First-principles data

At the harmonic transition-state theory on r²SCAN+rVV10//rev-vdW-DF2 level, the reaction Ru(chd)(CO)3* → Ru(CO)3* + chd* on Ru(10-15) precovered with 5.9 CO per nm² (1.69 nm² cell, chd: 1,3-cyclohexadiene) (remark: the same calculation in rev-vdW-DF2 missed its lab check on clean surfaces' barriers; the barrier may be far too high, as the path may not begin at the reactant's lowest pose; any barrier to entering the layer is left out; may be too fast, as any rise to the separated fragments isn't counted; DFT didn't follow the whole path) shows a decadic logarithm of the reactive sticking coefficient at 300 °C in the absence of blocking by the layer of 0.0.
According to rev-vdW-DF2, the reaction NiCpN* → NiN* + (Cp)* on Al-terminated NiAl(100) (remark: this method missed its lab check; no saddle, and the path may rise further) has an energy of the highest point on the proposed path relative to the adsorbed reactant of 0.30 eV.
According to r²SCAN molecular dynamics, the Ga primary knock-on atom (PKA) in ordered In0.5Ga0.5As ([-0.61 -1 0.69] kick in CuAu-ordered zinc blende, 144-atom cell, T = 0 K, struck atom bonded to 4 As, 12° from the nearest bond, line passing 0.5 Å from the As atom 2.4 Å ahead) (remark: not checked against measurements) has a displacement threshold Td for residual damage of any type of 15.0 eV and a displacement threshold energy Ed for creating a Frenkel pair of any atom of 15.0 eV.
According to optB88-vdW on rev-vdW-DF2 geometries, an ordered monolayer of the amine C8H19N (R-NH2 → RNH2*, R = octyl) on bare WC(0001), ending in W (3.9 × 10¹⁴ molecules/cm², 2 per cell) (remark: not checked against measurements) has an energy change per molecule on reaction of the gas with the uncoated surface (negative if energy is released) of -2.00 eV.
At the r2SCAN meta-GGA level, an O atom (bonded to 2 In and 2 Zn; 3.77 Å from the defect) at an O vacancy (charge 0; the missing O was bonded to 4 In; nearest metals In at 1.4 Å, In at 2.0 Å, In at 2.4 Å, In at 2.8 Å and Zn at 3.7 Å) in amorphous In-Zn-O with In:Zn = 2:1 (remark: such values missed their lab check; a learned potential made the glass) shows a C_Q(¹⁷O) of -1.89 MHz and an asymmetry ηQ of the quadrupole coupling tensor of 0.46.
At the r2SCAN meta-GGA level, polar orthorhombic (Pca21) Hf0.5Zr0.5O2 with Zn on 3.12% of the cation sites and compensating vacancies on 1.56% of the O sites ((001) film at -2% biaxial strain, one quasi-random Zr16Hf15ZnO63 cell, uniform polarization reversal through the tetragonal structure) (remark: the same calculation in r2SCAN+rVV10 missed its lab check; real films switch at far lower fields) shows an ideal coercive field from the steepest point of the switching energy profile, forward of 11.7 MV/cm and an Ec (intrinsic, max. path slope, backward) of 10.3 MV/cm.
At the HSE06 hybrid DFT level, a complex of one nitrogen vacancy and 2 fluorine atoms near the interface of Al2O3 on GaN(0001) (d = 1.5 Å into GaN, interface 1: Ga-polar GaN(0001)/Al2O3) (remark: one site in one model; the defect moves or rebonds away from this site; includes a wider rearrangement of the stack; a lower state of another sort isn't counted; not checked against measurements) shows a binding energy relative to 2 atomic F (positive if bound), EF = 0 at the GaN VBM of 5.28 eV.
At the r²SCAN on r²SCAN+rVV10 geometries level, Mn_Zn at the 180° domain wall parallel to (21-30) in hexagonal wurtzite ZnO (IDB* wall with one kink per 2.5 unit cells, moving by kink propagation, q = 0, wall area per defect 89 Å²) (remark: not checked against measurements) shows a defect–wall interaction energy, with attraction counted as positive of 0.014 eV and an abs(ΔE) between the two domains of 0.000 eV.